Formula  Symmetry  Case  Method  Remark  Result
zincblende GaSb  -  Ni-for-Ga substitution  HSE06  this charge state isn't settled  closest nickel–antimony distance, charge state 0 2.52 angstrom; off-centre displacement of the Ni atom at charge 0 0.07 angstrom; closest nickel–antimony distance, charge state -1 2.54 angstrom; off-centre displacement of the Ni atom at charge -1 0.06 angstrom; closest nickel–antimony distance, charge state -2 2.48 angstrom; off-centre displacement of the Ni atom at charge -2 0.03 angstrom
zinc-blende InSb  F-43m  Ni on In's site  r2SCAN+rVV10  -  closest nickel–antimony distance, charge state 0 2.47 angstrom; off-centre displacement of the Ni atom at charge 0 0.03 angstrom; closest nickel–antimony distance, charge state -1 2.49 angstrom; off-centre displacement of the Ni atom at charge -1 0.02 angstrom